Calculated properties

crystal & system & theory & remark & log10 of the kinetic constant in s⁻¹ for the adsorbed molecule passing over the barrier at 25 °C & log10 of the kinetic constant in s⁻¹ for the adsorbed molecule passing over the barrier at 250 °C & log10 of the kinetic constant in s⁻¹ for the adsorbed molecule passing over the barrier at 600 °C \\
\hline
Si(100)-(2×1) bearing one H and one OH per dimer, with the OH groups lined up along one side of the row & etch step (*Si)2(*SiH)Si(OH) + HF(g) + H2O(g) → (*Si)2(*SiH)SiF + H2O(g) + H2O(g) (HF replacing OH, with H2O as the proton's relay), 1.18 nm² surface cell & transition-state theory on ωB97M-V//r2SCAN+rVV10 & r2SCAN+rVV10 missed its lab check on barriers; a higher saddle may lie on the way; the products lie above the transition state & -1.2 & 4.2 & 7.0 \\